Calculated properties

crystal  space group  case  functional  remark  ¹⁴N Fermi contact hyperfine constant [MHz]  nitrogen-14 anisotropic hyperfine parameter (A∥ − a)/2 [MHz]
diamond cubic Si  Fd-3m  interstitial N, charge 0, spin 1/2, about Cs symmetry, nucleus: N with 3 Si at 1.73 to 1.78 Å, part of the defect, 1.73 Å from the atom with the most spin  r²SCAN on HSE06 geometries  rough, as it's sensitive to the k-mesh; in a test radical the isotropic part was over 25% off the all-electron value  7.43  0.97